Computed values

TiCoCu (space group I4mm) (at 5 GPa) was studied in EAM (force field) (remark: doubtful: it relaxed to a cell whose proportions differ from the given one's by over 8%), where its volume equals 12.9 Å^3/atom.
Within optB88-vdW, AuLi2 (space group Immm) (remark: doubtful: it relaxed to a cell whose proportions differ from the given one's by over 8%) is found to have a volume of 15.2 Å^3/atom.
Within DFT (r2SCAN), Cs2YScTe4 (space group P-3m1) is found to have a volume of 38.0 Å^3/atom.
rock-salt yttrium mononitride (space group Fm-3m) (+1.6% biaxial strain in the (110) plane) was studied in SOGGA (remark: without LO-TO splitting), where its highest phonon wavenumber at q = 0 (without LO–TO splitting) equals 200 1/cm.